{"compound": "CHCHC* → CHC* + CH* on Rh(111) precovered with 7.9 O atoms/nm²", "system": "surface cell area 1.01 nm²", "method": "rev-vdW-DF2", "remark": "this method missed its lab check on clean surfaces' barriers; the layer rearranges into a higher form than its reference, and a lower one may exist; the search may have missed a lower arrangement of the layer", "forward activation barrier from the adsorbed reactant [eV]": 1.47, "activation barrier for the back reaction starting from separately adsorbed products [eV]": 1.01, "transition-state destabilisation relative to the clean surface, both energies referenced to the gas (positive = less stable) [eV]": 2.00}
{"compound": "gaseous Ti(NHMe)4", "system": "name: tetrakis(methylamido)titanium", "method": "PBE0-D3(BJ)//ωB97X-D3(BJ)", "remark": "not checked against measurements", "vertical IP [eV]": 7.64, "adiabatic ionization energy [eV]": 7.02, "adiabatic electron affinity (EA_a) [eV]": 0.16, "VDE of the anion [eV]": 0.67}
{"compound": "titanium trialuminide", "space_group": "I4/mmm", "system": "Al vacancy, Strukturbericht D022, Wyckoff position of multiplicity 4, point symmetry -4m2", "method": "r²SCAN + dilute-defect thermodynamics", "remark": "this method missed its lab check on diffusion in compounds; uses lower magnetic states in which it wasn't relaxed", "effective defect formation energy E_f,eff from the local Arrhenius slope of concentration at 300 °C, stoichiometric compound [eV]": 2.65, "Arrhenius formation energy at 300 °C in Al-rich material (0.2 at.% excess Al) [eV]": 2.98, "Arrhenius formation energy at 300 °C in Ti-rich material (0.2 at.% excess Ti) [eV]": 2.31}
{"compound": "amorphous HfO2 with 6.7 OH per nm²", "system": "MoO2Cl2 adsorbed on a full inhibitor layer of acetylacetone (enol) (bound by Hacac + OH* → C5H7O2* + H2O; 3.3 per nm²), less one molecule per cell,, 1.19 nm² cell", "method": "transition-state theory on ωB97M-V//r²SCAN+rVV10", "remark": "not checked against measurements; one patch of a glass that a learned potential made; with estimated vibrations", "activation energy for molecular desorption from the Arrhenius equation at 400 °C [eV]": 1.27, "common logarithm of k_des in s⁻¹ for the molecularly adsorbed species leaving intact at 250 °C": 5.7, "common logarithm of k_des in s⁻¹ for the molecularly adsorbed species leaving intact at 400 °C": 8.4, "common logarithm of k_des in s⁻¹ for the molecularly adsorbed species leaving intact at 550 °C": 10.1}
{"compound": "Ti–F bond scission in TiF* to give Ti* and F* on Al-terminated γ-TiAl(110)", "method": "harmonic transition-state theory on RPBE//rev-vdW-DF2", "remark": "may include the slab's own magnetism", "log₁₀ of the forward rate constant k_f (s⁻¹) at 200 °C": 0.2, "log₁₀ of the forward rate constant k_f (s⁻¹) at 300 °C": 2.3, "log₁₀ of the forward rate constant k_f (s⁻¹) at 400 °C": 3.7}
{"compound": "clean (110) surface of tungsten", "system": "N atom (in C2H6N; bonded to 2 C, and to 2 W of the surface) of the adsorbed product of the step SiMe3* → SiMe2* + Me* (earlier: SiMe3(NMe2) dissociates at its bond to NMe2), coverage = 0.88/nm2", "method": "r²SCAN+rVV10", "remark": "the product may have lower forms", "bond length d(N-C) [Å]": 1.47, "N–W bond length to the surface [Å]": 2.21, "height z (z = 0 at the top heavy atom of the adsorbate-free surface) [Å]": 1.8}
{"compound": "the gas-phase reaction MoO2(acac)2 → MoO2(acac) + acac", "system": "acac: acetylacetonato", "method": "a collision-limit estimate on ωB97M(2)//PBE0-D3(BJ)", "remark": "not checked against measurements", "upper-limit estimate of log10(k_∞ / s⁻¹) at T = 200 °C": -14.8, "upper-limit estimate of log10(k_∞ / s⁻¹) at T = 300 °C": -8.5, "upper-limit estimate of log10(k_∞ / s⁻¹) at T = 400 °C": -4.1}
{"compound": "InGaZnO4 (amorphous)", "system": "Zn atom (bonded to 4 O; 3.23 Å from the defect) at an O vacancy holding two H (charge +2; as one H on metal and a hydroxyl; the missing O was bonded to 2 In, 1 Ga and 1 Zn; nearest metals Ga at 2.0 Å, In at 2.2 Å, Zn at 2.5 Å, In at 2.5 Å and Zn at 3.2 Å)", "method": "HSE06 on r²SCAN geometries", "remark": "such values missed their lab check; a learned potential made the glass", "QCC C_Q for Zn-67 [MHz]": -25.3}
{"compound": "α-cristobalite SiO2(101) slab with single (Q3) silanols at a coverage of 4.9 nm⁻²", "system": "Al atom (bonded to 3 F, and to O of the surface) of intact adsorbed AlF3, coverage = 0.61/nm2", "method": "r²SCAN ΔSCF on r²SCAN+rVV10 geometries", "remark": "not checked against measurements", "Al 2p3/2 BE shift from Al with 3 bonded F neighbors in AlF3 vapor [eV]": -2.37, "initial-state contribution to the Al 2p3/2 core-level shift relative to Al bonded to 3 F in gas-phase AlF3 [eV]": -1.18, "final-state effect on the Al 2p3/2 core-electron binding energy shift from Al bonded to 3 F in gaseous AlF3 [eV]": -1.19}
{"compound": "inward diffusion of O at the ferromagnetic Co(0001) surface", "system": "2.1 O atoms/nm², from its most stable site up to 2.15 Å deep to that 2.15 to 4.3 Å deep", "method": "BEEF-vdW + harmonic transition-state theory on rescaled rev-vdW-DF2 geometries and vibrations", "log10 of the rate coefficient in 1/s at 200 °C": -5.2, "log10 of the rate coefficient in 1/s at 300 °C": -2.1, "log10 of the rate coefficient in 1/s at 400 °C": 0.1}
{"compound": "SiH3OH adspecies on the Si termination of Mo3Si(110)", "method": "rev-vdW-DF2", "ΔE_ZPE upon adsorption [eV]": 0.02, "q_ads (Bader) [e]": -0.32, "Δφ on adsorption at 1.35 nm² per adsorbate [eV]": 0.20, "ω_max of the adsorbate (harmonic) [cm^-1]": 3684}
{"compound": "the gas-phase dissociative ionization e⁻ + AsHI → AsH⁺ + I + 2 e⁻", "method": "ωB97M-V//ωB97X-D3(BJ)", "remark": "not checked against measurements", "thermodynamic threshold (T = 0 K) [eV]": 11.41}
{"compound": "amorphous indium zinc oxide with an atomic In:Zn ratio of 1:1", "system": "O atom (neighbours In at 2.07 Å (which has 5 O), Zn at 2.12 Å (4 O), In at 2.21 Å (6 O), In at 2.55 Å (5 O); 2.93 Å from the defect) at an O vacancy (charge +2; the missing O was bonded to 3 In; nearest metals In at 1.9 Å, In at 2.1 Å, In at 2.6 Å, Zn at 2.9 Å and Zn at 3.3 Å), spectrum broadened by 1 eV, photon energies calibrated using the experimental ZnO peak", "method": "LAK with a full core hole on r²SCAN geometries", "remark": "such values missed their lab check; a learned potential made the glass", "X-ray absorption onset E_onset at the O K edge (0.25 Mb criterion) [eV]": 530.94, "centroid energy of the O K-edge absorption spectrum between 528 and 548 eV [eV]": 537.83, "E_peak (O K-edge XAS, peak 1 of 2) [eV]": 533.9, "energy of the 2nd of 2 maxima in the oxygen K-edge X-ray absorption spectrum [eV]": 536.6}
{"compound": "the reaction cyclo[CCHCH(O)CHCHCH]* → cyclo[CCCH(O)CHCHCH]* + H* on Mo(110)", "method": "rev-vdW-DF2", "length of the breaking C-H bond in the transition state [Å]": 1.49, "rigid-slab imaginary frequency at the first-order saddle point, given as a positive number [cm^-1]": 1006, "transition-state net Bader charge of the adsorbate [e]": -2.03, "ZPE correction to the forward barrier [eV]": -0.14}
{"compound": "reaction H2* → 2 H* on Si-terminated MnP-type RhSi(011) (axes b < a < c)", "method": "rev-vdW-DF2", "remark": "this method missed its lab check; DFT didn't follow the whole path", "forward activation barrier from the adsorbed reactant [eV]": 0.21, "transition-state energy relative to the gas-phase reactant [eV]": 0.16}
{"compound": "amorphous indium gallium oxide with an atomic In:Ga ratio of 1:2", "system": "Ga atom (bonded to 5 O; 3.62 Å from the defect) at interstitial H (charge -1; as a hydroxyl; nearest metals In at 2.6 Å, In at 2.7 Å, Ga at 2.9 Å, Ga at 3.0 Å and Ga at 3.2 Å)", "method": "HSE06 on r²SCAN geometries", "remark": "such values missed their lab check; a learned potential made the glass; metals trap two of the electrons, and in HSE06 such forms are almost never as stable as charge +1; includes a lasting rearrangement of the glass", "⁷¹Ga quadrupolar coupling constant C_Q [MHz]": 18.3}
{"compound": "clean Si0.5Ge0.5(001)-(2×1) at the in-plane lattice constant of Si (−2.0% strain)", "system": "reaction SiH3CH3(g) → SiH2CH3* + H* (dissociative adsorption) at the two atoms of one dimer (bare Ge and bare Ge), 2.36 nm² surface cell", "method": "transition-state theory on rev-vdW-DF2//r²SCAN+rVV10", "remark": "r2SCAN+rVV10 missed its lab check on barriers; one random arrangement of the alloy", "common logarithm of the barrier-crossing frequency per free site, in s⁻¹, from the gas at 1 Torr and 400 °C": 0.1, "common logarithm of the barrier-crossing frequency per free site, in s⁻¹, from the gas at 1 Torr and 600 °C": 0.7, "common logarithm of the barrier-crossing frequency per free site, in s⁻¹, from the gas at 1 Torr and 800 °C": 1.1, "common logarithm of the barrier-crossing frequency per free site, in s⁻¹, from the gas at 1 Torr and 1000 °C": 1.4, "common logarithm of the rate constant in s⁻¹ for the adsorbed reactant to cross the barrier at 400 °C": 7.8, "common logarithm of the rate constant in s⁻¹ for the adsorbed reactant to cross the barrier at 600 °C": 8.9}
{"compound": "Pt occupying a single Si vacancy 3.5 Å below the δ-Ni2Si(100) surface with Ni termination", "system": "unit cell with b < a < c", "method": "r²SCAN+rVV10 on rescaled rev-vdW-DF2 geometries", "remark": "the same calculation in rev-vdW-DF2 missed its lab check on pure metals; the clean slab may be magnetic", "E_sub (Pt replacing Si, solid Pt and Si as references) [eV]": 2.33}
{"compound": "heavily iodine-doped β-Ga2O3 (C2/m) with dopants occupying 2.78% of the oxygen sites (1.6×10²¹ atoms/cm³)", "system": "periodic array of neutral dopants, site beside 3 Ga (1 of them tetrahedral), at the undoped r2SCAN lattice, no spin-orbit coupling", "method": "HSE06 on r²SCAN geometries", "remark": "this method missed its lab check; forms that distort the whole host were lower", "m_opt,a of the pristine host under rigid-band electron doping to the same carrier concentration [m₀]": 0.482, "optical effective mass along b of the undoped host in the rigid-band approximation at the same electron concentration [m₀]": 0.460, "rigid-band electron optical mass normal to the (001) plane of the dopant-free host at the same carrier concentration [m₀]": 0.457}
{"compound": "an isolated pair of neutral Tc and W atoms", "system": "lowest electronic state found, the interaction energy over the bare nuclei's repulsion", "method": "scalar-relativistic r²SCAN", "remark": "not checked against measurements; r2SCAN's free Tc atom has a configuration that isn't the lowest in CCSD(T); lacks spin-orbit coupling, which matters here", "screening function Φ(R = 1.8 Å)": -0.000101, "screening function Φ(R = 2 Å)": -0.000160}
{"compound": "the first intermediate in the aqueous cleavage of the Ge-O bond of GeCl2(OH)-OGeH3 (a cluster model of GeO2) by OH⁻", "system": "3 further explicit waters, etchant at 1 mol/L, associative path; at this point: adduct", "method": "B3LYP-D4/C-PCM", "Ge-O bond distance (bond to the leaving group) [Å]": 1.780}
{"compound": "6-atom Ag cluster on clean Ge(100), p(2×2) asymmetric-dimer reconstruction", "system": "most stable configuration found, no reaction with the surface", "method": "HSE06+D3(BJ)//r²SCAN+rVV10", "remark": "the same calculation in r2SCAN+rVV10 missed its lab check; may include a change of the surface itself; the program warned about an electronic state", "energy gain per atom on clustering of isolated adatoms (positive if clustering is favorable) [eV]": 0.43}
{"compound": "(110) RuAl with 4.0 F nm⁻² on its terrace", "system": "etch step *AlF + *F → AlF2(g) (the Al is an adatom, and takes F from the terrace), 1.00 nm² surface cell", "method": "r²SCAN+rVV10", "remark": "r2SCAN+rVV10's magnetism here may be an artefact", "Bader charge of the reacting Ru at the TS [e]": -1.70, "Bader charge of the reacting Al at the TS [e]": 2.00, "Bader charge of the reacting F at the TS [e]": -0.89}
{"compound": "isolated system of one neutral molybdenum atom and one neutral ruthenium atom", "system": "lowest electronic state found, interaction energy divided by the bare nuclear Coulomb repulsion", "method": "scalar-relativistic r²SCAN", "remark": "not checked against measurements", "screening function Φ(R = 0.7 Å)": 0.0236, "screening function Φ(R = 0.8 Å)": 0.0158, "screening function Φ(R = 0.9 Å)": 0.0104, "screening function Φ(R = 1 Å)": 0.00676, "screening function Φ(R = 1.1 Å)": 0.00440, "screening function Φ(R = 1.2 Å)": 0.00281}
{"compound": "WHF2 + H⁻ channel of DEA to gaseous WH2F2", "method": "PBE0-D3(BJ)//ωB97X-D3(BJ)", "remark": "not checked against measurements; a ground state's spin is unsure", "thermodynamic threshold (T = 0 K) [eV]": 2.29}
{"compound": "dipolar dissociation (DD) channel e⁻ + RhH(PF3)4 → H⁻ + [Rh(PF3)4]⁺ + e⁻ (gas phase)", "method": "PBE0-D3(BJ)//ωB97X-D3(BJ)", "remark": "not checked against measurements", "thermodynamic threshold (T = 0 K) [eV]": 9.40}
{"compound": "carbon", "space_group": "Fd-3m", "system": "uniaxial deformation normal to the (100) planes, Poisson effect suppressed", "method": "RPBE", "Cauchy stress at 1.2% tensile strain [GPa]": 12.2, "Cauchy stress at 3% tensile strain [GPa]": 29.7, "Cauchy stress at 6% tensile strain [GPa]": 56.9, "Cauchy stress at 9% tensile strain [GPa]": 81.9, "Cauchy stress at 12% tensile strain [GPa]": 104.6, "Cauchy stress at 15% tensile strain [GPa]": 125.2}
{"compound": "a-InGaZnO (In:Ga:Zn = 4:1:1)", "system": "Ga atom (neighbours O at 1.85, 1.86, 1.93 and 2.24 Å; H at 1.69 Å; nearest metal In at 3.08 Å; 1.69 Å from the defect) at an O vacancy holding one H (charge +1; as H on metal; the missing O was bonded to 2 In and 2 Ga; nearest metals Ga at 1.8 Å, Ga at 2.0 Å, In at 2.3 Å, In at 2.4 Å and Ga at 3.4 Å)", "method": "LAK ΔSCF on r²SCAN geometries", "remark": "not checked against measurements; a learned potential made the glass; without the cell's charged background, about 0.2 eV higher per unit of positive charge", "Ga 2p chemical shift in binding energy, referenced to the average of all Ga sites in the defect-free film [eV]": 0.54}
{"compound": "transition state of the gas-phase silylation Sc(MeCp)3 + SiH4 → Sc(MeCp)2(SiH3) + MeCpH", "system": "singlet path; MeCpH: 1-methylcyclopentadiene", "method": "ωB97X-D3(BJ)", "magnitude of the imaginary vibrational frequency [cm^-1]": 1184, "r(Sc–H) for the extra bond linking the two reactants [Å]": 1.96, "Mayer bond order of the additional Sc–H bond between the two reactants": 0.19, "total Hirshfeld charge of the reactant 1 fragment [e]": 0.12}
{"compound": "ordered Hf0.5Zr0.5O2", "space_group": "Pc", "system": "Si-for-Hf substitution, ordered phase of the alloy, minimum-energy defect configuration at each q", "method": "DD-r²SCAN", "remark": "not checked against measurements", "(1+/0) CTL above the VBM [eV]": 1.46, "pressure coefficient of ε(+1/0) − E_V [meV/GPa]": 6, "pressure coefficient of E_C − ε(+1/0) [meV/GPa]": 8}
{"compound": "gaseous PtBr(CO)⁺", "system": "singlet, cation of: bromo(carbonyl)platinum", "method": "r²SCAN-D4//ωB97X-D3(BJ)", "relative electronic energy of the triplet (singlet = 0) [eV]": 0.49}
{"compound": "amorphous In-Ga-Zn oxide (In:Ga:Zn = 5:1:6)", "system": "In atom (bonded to 5 O; to 4 O without the defect; 3.33 Å from the defect) at an O vacancy holding one H (charge -1; as H on metal; the missing O was bonded to 1 In, 1 Ga and 1 Zn; nearest metals Ga at 1.6 Å, In at 2.2 Å, Zn at 2.9 Å, In at 3.3 Å and In at 3.5 Å)", "method": "LAK on r²SCAN geometries", "remark": "such values missed their lab check, which had only other elements; a learned potential made the glass; it may ionize in a larger cell; metals trap two of the electrons, and in HSE06 such forms are almost never as stable as charge +1", "QCC C_Q for In-115 [MHz]": -276}